Calculated properties

GGA-PBEsol gives Sc2CuC2 (scandium copper carbide) [C2/m] (-1% uniaxial deformation along [001]) a density of states N(E) averaged over approximately E_F ± 0.2 eV of 0.457 states/eV per atom, an elastic strain energy of 0.294 meV/atom and a uniaxial normal stress (compression negative) of -0.885 GPa.
MACE-MPA-0 (machine-learned potential) gives VMnIr2 [P4/mmm] a G_Hill of 156.4 GPa, a VRH Young's modulus of 384.9 GPa, an elastic modulus C11 of 370.6 GPa, an elastic modulus C12 of 149.3 GPa, an elastic modulus C13 of 165.0 GPa and an elastic modulus C33 of 456.9 GPa.
optB88-vdW gives GeHf2Si2V [Cmmm] (remark: doubtful: it includes the strain energy of another functional's geometry) a formation energy of -0.26 eV per atom.
r²SCAN predicts that AlCuS2 [R-3m] has a formation energy of -0.85 eV per atom.